First-principles data

Within MACE-MPA-0 (machine-learned potential), AlRu3W4 (Pmmm) is found to have a lowest zone-centre optic mode frequency (negative when imaginary) of -123.2 1/cm.

Within rev-vdW-DF2, gamma-indium monoselenide ((10-10) biaxial strain, ε = -1.2%) is found to have a cell volume per atom of 29 Å³ per atom.

A free-standing 2D crystal of S2Sb2Se (+3% in-plane biaxial strain) was studied in GGA-PBEsol, where its electron effective mass equals 0.22 mₑ.

Within r²SCAN, FeTi2Ga2 (P4/mbm) (+1.5% biaxial strain in the (001) plane) (remark: doubtful) is found to have an elastic strain energy of 3.431 meV/atom and an average of the two in-plane principal stresses (tension taken as positive) of 2.471 GPa.

Within DFT-LDA, Cl6KLiPb2 (R3) is found to have a cell volume per atom of 27 Å³ per atom.

C5HfSi2W2 (R3m) was studied in r²SCAN, where its ΔHf equals 0.2 eV/atom.

S2SeTe3Zr3 (R3) was studied in HSE06+D3(BJ) (remark: doubtful: it includes the strain energy of another functional's geometry), where its ΔHf equals -1.4 eV/atom.

Within PBEsol+DMFT, BiNi6Ti (P4/mmm) is found to have a highest long-lived on-site d-electron moment in the paramagnetic (PM) phase of 0.068 μ_B, a largest instantaneous d-electron local moment of 1.600 μ_B and a quasiparticle mass enhancement of 1.384.